First-principles data

formula & case & functional & bond length from Sn to the ligand's phosphoryl O [Å] & minimum Sn–OH bond distance [Å] & d$_{max}$(Sn–OH) [Å] \\
\hline
[Sn(HPO$_4$)(OH)$_2$]²⁻ dianion in the aqueous phase & trigonal pyramidal, singlet, ligand bound by 1 phosphoryl O, protonated at phosphoryl O; ligand, in any protonation state: phosphate & B3LYP-D4/C-PCM with no outer waters & 2.189 & 2.094 & 2.159 \\